Crystal & Case & Functional & Remark & Result \\
\hline
amorphous indium gallium zinc oxide with an atomic ratio of In:Ga:Zn = 1:1:4 & mean spectrum of 8 random O atoms, quenched, defect-free, sample ID 6, 1 eV broadening applied, energy calibrant: measured ZnO peak & r2SCAN with a full core hole & such values missed their lab check; a learned potential made the glass & oxygen K-edge XAS onset (0.25 Mb cross-section threshold) 532.19 eV; O K-edge XAS centroid (528–548 eV) 538.66 eV; energy of the absorption maximum in the single-peaked O K-edge spectrum 534.5 eV \\
a-InZnO (In:Zn = 1:3) & O atom (of those within 4 Å) whose 1s level changes most at an O vacancy (charge 0) & r2SCAN with a full core hole & such values missed their lab check; a learned potential made the glass; most sites may ionize in a larger cell; some sites aren't minima in HSE06; some sites include a lasting rearrangement of the glass & ⟨E$_{onset}$⟩ of O K-edge XAS over the 11 sites bound to 1 In and 3 Zn (σ = 0.25 Mb, 1 eV smearing, energy scale set by the measured ZnO peak) 531.52 eV; 7-site average of the K-shell photoabsorption threshold E$_{th}$ of O in 4-fold Zn coordination (0.25 Mb crossing, 1 eV smearing, calibrated to the experimental ZnO peak position) 531.90 eV; centroid of the O K-edge X-ray absorption spectrum between 528 and 548 eV, broadened by 1 eV, aligned to the experimental peak of ZnO and averaged over 27 sites 538.50 eV; spectral centre of mass of the O K-edge absorption (528 to 548 eV, 1 eV smearing, calibrated using the measured peak of ZnO, minimum among 27 sites) 537.89 eV; O K-edge XANES centroid energy (max. of 27 sites, range 528–548 eV, broadening 1 eV, calibrated to the expt. ZnO peak) 539.06 eV; 1σ of the O K-edge XANES centroid (N = 27 sites) 0.30 eV \\
amorphous indium gallium zinc oxide with an atomic ratio of In:Ga:Zn = 1:4:1 & O atom (of a hydroxyl; neighbours Ga at 1.89 Å (which has 4 O), In at 2.35 Å (6 O), Zn at 2.38 Å (5 O); H at 0.970 Å; 0.97 Å from the defect) at interstitial H (charge +1; as a hydroxyl; nearest metals Ga at 2.4 Å, In at 2.7 Å, Ga at 3.0 Å, Zn at 3.1 Å and Ga at 3.4 Å), convolved with a 1 eV broadening function, energies calibrated on the observed peak of ZnO & r2SCAN with half a core hole & such values missed their lab check; a learned potential made the glass & oxygen K-edge XAS onset (0.25 Mb cross-section threshold) 534.00 eV; O K-edge XAS centroid (528–548 eV) 540.20 eV; X-ray absorption peak energy E$_p$ (O K edge, 1st of 3 peaks) 537.3 eV; O K-edge NEXAFS peak energy (2nd peak out of 3) 539.9 eV; energy position of peak 3 of 3 in the O K-edge absorption spectrum 547.4 eV \\
amorphous InGaZnO$_4$ quenched at 3 K/ps & O atom (neighbours Ga at 1.82 Å (which has 4 O), Zn at 1.98 Å (4 O), Zn at 2.02 Å (5 O), Zn at 2.11 Å (5 O)), quenched, defect-free, sample ID 6, 1 eV broadening applied, energy calibrant: measured ZnO peak & LAK with a full core hole on r2SCAN geometries & such values missed their lab check; a learned potential made the glass & oxygen K-edge XAS onset (0.25 Mb cross-section threshold) 532.28 eV; O K-edge XAS centroid (528–548 eV) 539.01 eV; X-ray absorption peak energy E$_p$ (O K edge, 1st of 3 peaks) 534.5 eV; O K-edge NEXAFS peak energy (2nd peak out of 3) 538.1 eV; energy position of peak 3 of 3 in the O K-edge absorption spectrum 542.7 eV \\
amorphous indium gallium zinc oxide with an atomic ratio of In:Ga:Zn = 1:3:6 & O atom (neighbours Ga at 1.92 Å (which has 5 O), Zn at 1.97 Å (5 O), Zn at 1.98 Å (4 O), Zn at 2.08 Å (4 O)), quenched, defect-free, sample ID 5, 1 eV broadening applied, energy calibrant: measured ZnO peak & r2SCAN with half a core hole & such values missed their lab check; a learned potential made the glass & oxygen K-edge XAS onset (0.25 Mb cross-section threshold) 532.30 eV; O K-edge XAS centroid (528–548 eV) 539.10 eV; X-ray absorption peak energy E$_p$ (O K edge, 1st of 3 peaks) 534.5 eV; O K-edge NEXAFS peak energy (2nd peak out of 3) 538.4 eV; energy position of peak 3 of 3 in the O K-edge absorption spectrum 541.0 eV \\
a-InGaO (In:Ga = 1:2) & O atom (neighbours Ga at 1.96 Å (which has 6 O), Ga at 1.98 Å (5 O), In at 2.18 Å (6 O), In at 2.26 Å (5 O)), quenched, defect-free, sample ID 1, 1 eV broadening applied, energy calibrant: measured ZnO peak & LAK with a full core hole on r2SCAN geometries & such values missed their lab check; a learned potential made the glass & oxygen K-edge XAS onset (0.25 Mb cross-section threshold) 532.44 eV; O K-edge XAS centroid (528–548 eV) 538.81 eV; X-ray absorption peak energy E$_p$ (O K edge, 1st of 3 peaks) 533.9 eV; O K-edge NEXAFS peak energy (2nd peak out of 3) 535.6 eV; energy position of peak 3 of 3 in the O K-edge absorption spectrum 540.2 eV \\
a-GaZnO (Ga:Zn = 2:1) & O atom (neighbours Ga at 1.81 Å (which has 4 O), Ga at 1.91 Å (5 O), Zn at 1.99 Å (4 O)), quenched, defect-free, sample ID 4, 1 eV broadening applied, energy calibrant: measured ZnO peak & r2SCAN with half a core hole & such values missed their lab check; a learned potential made the glass & oxygen K-edge XAS onset (0.25 Mb cross-section threshold) 532.52 eV; O K-edge XAS centroid (528–548 eV) 539.38 eV; X-ray absorption peak energy E$_p$ (O K edge, 1st of 4 peaks) 535.7 eV; O K-edge NEXAFS peak energy (2nd peak out of 4) 538.3 eV; energy position of peak 3 of 4 in the O K-edge absorption spectrum 542.1 eV; position of the 4th of 4 absorption peaks at the O K edge 543.7 eV \\
a-GaZnO (Ga:Zn = 5:1) & O atom (neighbours Ga at 1.81 Å (which has 4 O), Ga at 1.82 Å (4 O), Zn at 2.07 Å (4 O); 3.41 Å from the defect) at an O vacancy (charge 0; the missing O was bonded to 2 Ga and 1 Zn; nearest metals Ga at 1.2 Å, Ga at 1.6 Å, Zn at 2.5 Å, Ga at 3.1 Å and Ga at 3.3 Å), convolved with a 1 eV broadening function, energies calibrated on the observed peak of ZnO & LAK with a full core hole on r2SCAN geometries & such values missed their lab check; a learned potential made the glass & oxygen K-edge XAS onset (0.25 Mb cross-section threshold) 532.44 eV; O K-edge XAS centroid (528–548 eV) 538.56 eV; energy of the absorption maximum in the single-peaked O K-edge spectrum 534.7 eV \\
a-GaZnO (Ga:Zn = 1:2) & O atom (neighbours Ga at 1.83 Å (which has 4 O), Ga at 1.84 Å (4 O), Zn at 2.13 Å (4 O); 3.5 Å from the defect) at an O vacancy (charge +2; the missing O was bonded to 1 Ga and 2 Zn; nearest metals Ga at 1.9 Å, Zn at 2.6 Å, Zn at 3.0 Å, Ga at 3.0 Å and Zn at 3.6 Å), convolved with a 1 eV broadening function, energies calibrated on the observed peak of ZnO & r2SCAN with a full core hole & such values missed their lab check; a learned potential made the glass & oxygen K-edge XAS onset (0.25 Mb cross-section threshold) 532.19 eV; O K-edge XAS centroid (528–548 eV) 538.59 eV; X-ray absorption peak energy E$_p$ (O K edge, 1st of 3 peaks) 534.2 eV; O K-edge NEXAFS peak energy (2nd peak out of 3) 536.2 eV; energy position of peak 3 of 3 in the O K-edge absorption spectrum 541.4 eV \\
amorphous indium gallium zinc oxide with an atomic ratio of In:Ga:Zn = 3:1:2 & O atom (of a hydroxyl; neighbours Zn at 2.01 Å (which has 4 O), Ga at 2.04 Å (5 O), Zn at 2.23 Å (5 O); H at 0.987 Å; 0.99 Å from the defect) at interstitial H (charge +1; as a hydroxyl; nearest metals In at 2.5 Å, Zn at 2.5 Å, Zn at 2.5 Å, Ga at 2.7 Å and Ga at 3.0 Å), convolved with a 1 eV broadening function, energies calibrated on the observed peak of ZnO & r2SCAN with a full core hole & such values missed their lab check; a learned potential made the glass & oxygen K-edge XAS onset (0.25 Mb cross-section threshold) 533.80 eV; O K-edge XAS centroid (528–548 eV) 539.47 eV; X-ray absorption peak energy E$_p$ (O K edge, 1st of 3 peaks) 536.3 eV; O K-edge NEXAFS peak energy (2nd peak out of 3) 538.0 eV; energy position of peak 3 of 3 in the O K-edge absorption spectrum 540.6 eV \\
amorphous indium gallium zinc oxide with an atomic ratio of In:Ga:Zn = 1:1:2 & O atom (neighbours Ga at 1.87 Å (which has 4 O), Zn at 2.00 Å (4 O), In at 2.04 Å (4 O); 2.48 Å from the defect) at an O vacancy (charge +2; the missing O was bonded to 1 In, 1 Ga and 1 Zn; nearest metals In at 2.2 Å, Ga at 2.3 Å, Zn at 2.4 Å, Zn at 3.2 Å and Zn at 3.3 Å), convolved with a 1 eV broadening function, energies calibrated on the observed peak of ZnO & LAK with a full core hole on r2SCAN geometries & such values missed their lab check; a learned potential made the glass & oxygen K-edge XAS onset (0.25 Mb cross-section threshold) 530.37 eV; O K-edge XAS centroid (528–548 eV) 538.30 eV; X-ray absorption peak energy E$_p$ (O K edge, 1st of 3 peaks) 530.8 eV; O K-edge NEXAFS peak energy (2nd peak out of 3) 535.3 eV; energy position of peak 3 of 3 in the O K-edge absorption spectrum 546.2 eV \\
a-InGaO (In:Ga = 1:1) & O atom (neighbours Ga at 1.85 Å (which has 4 O), Ga at 1.88 Å (5 O), In at 2.21 Å (5 O); 3.9 Å from the defect) at an O vacancy (charge +2; the missing O was bonded to 2 In and 1 Ga; nearest metals In at 2.1 Å, In at 2.7 Å, Ga at 3.0 Å, Ga at 3.0 Å and Ga at 3.2 Å), convolved with a 1 eV broadening function, energies calibrated on the observed peak of ZnO & r2SCAN with half a core hole & such values missed their lab check; a learned potential made the glass; includes a lasting rearrangement of the glass & oxygen K-edge XAS onset (0.25 Mb cross-section threshold) 532.19 eV; O K-edge XAS centroid (528–548 eV) 539.14 eV; X-ray absorption peak energy E$_p$ (O K edge, 1st of 2 peaks) 534.8 eV; O K-edge NEXAFS peak energy (2nd peak out of 2) 539.7 eV \\
amorphous form of Ga$_2$O$_3$ & O atom (neighbours Ga at 1.85 Å (which has 4 O), Ga at 1.91 Å (5 O), Ga at 1.96 Å (5 O); 2.31 Å from the defect) at an O vacancy (charge +2; the missing O was bonded to 4 Ga; nearest metals Ga at 2.1 Å, Ga at 2.2 Å, Ga at 2.3 Å, Ga at 2.5 Å and Ga at 3.4 Å), convolved with a 1 eV broadening function, energies calibrated on the observed peak of ZnO & r2SCAN with a full core hole & such values missed their lab check; a learned potential made the glass & oxygen K-edge XAS onset (0.25 Mb cross-section threshold) 532.62 eV; O K-edge XAS centroid (528–548 eV) 538.87 eV; X-ray absorption peak energy E$_p$ (O K edge, 1st of 4 peaks) 533.8 eV; O K-edge NEXAFS peak energy (2nd peak out of 4) 535.4 eV; energy position of peak 3 of 4 in the O K-edge absorption spectrum 537.3 eV; position of the 4th of 4 absorption peaks at the O K edge 541.7 eV \\
a-GaZnO (Ga:Zn = 1:1) & O atom (neighbours Ga at 1.86 Å (which has 4 O), Ga at 1.87 Å (4 O), Zn at 1.96 Å (4 O)), quenched, defect-free, sample ID 1, 1 eV broadening applied, energy calibrant: measured ZnO peak & r2SCAN with half a core hole & such values missed their lab check; a learned potential made the glass & oxygen K-edge XAS onset (0.25 Mb cross-section threshold) 532.69 eV; O K-edge XAS centroid (528–548 eV) 538.92 eV; energy of the absorption maximum in the single-peaked O K-edge spectrum 536.0 eV \\
amorphous indium gallium zinc oxide with an atomic ratio of In:Ga:Zn = 1:3:2 & O atom (of those within 4 Å) whose 1s level changes most at an O vacancy (charge +2) & r2SCAN with a full core hole & such values missed their lab check; a learned potential made the glass; some sites include a lasting rearrangement of the glass & O K-edge onset (σ = 0.25 Mb, 1 eV broadening, calibrated to expt. ZnO peak, avg. of 33 sites) 532.16 eV; photon energy at which the O K-edge absorption cross-section rises to 0.25 Mb (lowest of 33 sites, 1 eV broadening, calibrated on the experimental ZnO peak) 531.20 eV; onset energy E$_{onset}$ of the O K absorption edge at 0.25 Mb (largest of 33 site values, 1 eV broadening, calibrated against the measured ZnO peak) 533.18 eV; 1σ dispersion in the onset position of the oxygen K absorption edge over 33 sites 0.50 eV \\
a-InZnO (In:Zn = 1:5) & O atom (neighbours Zn at 1.93 Å (which has 3 O), Zn at 1.94 Å (4 O), Zn at 2.01 Å (4 O), Zn at 2.13 Å (4 O); 1.95 Å from the defect) at an O vacancy (charge +2; the missing O was bonded to 4 Zn; nearest metals Zn at 2.1 Å, Zn at 2.4 Å, Zn at 2.5 Å, Zn at 3.1 Å and Zn at 3.2 Å), convolved with a 1 eV broadening function, energies calibrated on the observed peak of ZnO & r2SCAN with half a core hole & such values missed their lab check; a learned potential made the glass; includes a lasting rearrangement of the glass & oxygen K-edge XAS onset (0.25 Mb cross-section threshold) 531.87 eV; O K-edge XAS centroid (528–548 eV) 538.73 eV; X-ray absorption peak energy E$_p$ (O K edge, 1st of 2 peaks) 536.0 eV; O K-edge NEXAFS peak energy (2nd peak out of 2) 544.2 eV \\